harmonic transition-state theory on RPBE//rev-vdW-DF2 predicts that the elementary step C$_2$H$_6$* + * → C$_2$H$_5$* + H* on NbSi$_2$(10$\bar{1}$2) with Si termination (remark: the reactant is unbound in this method, so this means little) has a log10 of the forward rate constant in s⁻¹ at 200 °C of -2.7, a log10 of the forward rate constant in s⁻¹ at 300 °C of -0.4 and a log10 of the forward rate constant in s⁻¹ at 400 °C of 1.3.

PBEsol on HSE06 geometries gives Ti on Zr's site in monoclinic ZrO2 (P21/c) (charge -2, spin 1, about C1 symmetry, nucleus: O with 3 Zr at 2.10 to 2.22 Å and 1 Ti at 2.25 Å, 2.25 Å from the atom with the most spin) an isotropic hyperfine interaction with the oxygen-17 nucleus of 1.75 MHz, a ¹⁷O dipolar hyperfine coupling T (A∥ = a$_{iso}$ + 2T) of -1.53 MHz, a ¹⁷O quadrupole coupling constant of 0.54 MHz and a N↑ − N↓ in the atom's Voronoi cell of 0.038 electrons.

scalar-relativistic r²SCAN predicts that a free pair of neutral bromine and antimony atoms (lowest-lying state found, rV(r)/(Z_1Z_2) in atomic units) (remark: not checked against measurements) has a screening function at r = 1.3 Å of 0.00314, a screening function at r = 1.4 Å of 0.00225, a screening function at r = 1.5 Å of 0.00157, a screening function at r = 1.6 Å of 0.00106, a screening function at r = 1.8 Å of 0.000376 and a screening function at r = 2 Å of 5.29e-06.

HSE06 on r²SCAN geometries gives an H atom (neighbours Zn at 1.74 Å (which has 4 O), Zn at 1.79 Å (3 O), Zn at 2.07 Å (4 O); nearest O at 2.46 and 2.54 Å) at interstitial H (charge 0; as H on metal; nearest metals Zn at 1.7 Å, Zn at 1.8 Å, Zn at 2.1 Å, Ga at 3.3 Å and Ga at 3.5 Å) in non-crystalline Ga-Zn oxide of metal composition Ga:Zn = 2:1 (remark: a learned potential made the glass; this form is never the stable one in HSE06) a local s spin magnetization inside the PAW sphere of 0.138 electrons.

DFT (r2SCAN) gives Hf$_{0.5}$Zr$_{0.5}$O$_2$:Gd (6.25 cat%) in the monoclinic P21/c phase with compensating V_O on 1.56% of sites (in-plane cell vectors of the polar phase's (001) plane scaled by -2% biaxial strain, own orientation of lowest energy, one special quasi-random Hf$_{15}$Zr$_{15}$Gd$_2$O$_{63}$ cell) (remark: not checked against measurements) a shortest lattice parameter of the pseudocubic cell of 4.969 Å, an intermediate-length cell edge in the pseudocubic setting of 5.178 Å and a maximum pseudocubic lattice parameter of 5.421 Å.

HSE06 on r²SCAN geometries predicts that slip by 1/2[1$\bar{1}$0] on the (111) plane in cubic BAs (F$\bar{4}$3m) (shuffle set, free-hole concentration of 10×10²⁰ cm⁻³) (remark: not checked against measurements) has an unstable stacking fault energy γ$_{usf}$ with relaxation only normal to the slip plane of 3253 mJ/m².

scalar-relativistic LDA predicts that an isolated pair of neutral Al and Ni atoms (lowest electronic state found, relative to the separate atoms) (remark: not checked against measurements) has an interatomic potential at 0.2 Å of 6952.4 eV, an interatomic potential at 0.25 Å of 4429.7 eV, an interatomic potential at 0.3 Å of 2892.5 eV, an interatomic potential at 0.35 Å of 1949.2 eV, an interatomic potential at 0.4 Å of 1358.6 eV and an interatomic potential at 0.45 Å of 972.5 eV.

r²SCAN+rVV10 gives chlorotrimethylsilane adsorbed on amorphous Si3N4 with 4.3 NH2 and 4.3 NH per nm² (1.16 nm² cell) (remark: not checked against measurements; one patch of a glass that a learned potential made; the slab has a lower form) a molecular ΔE$_{ads}$ (negative for binding) of -0.55 eV.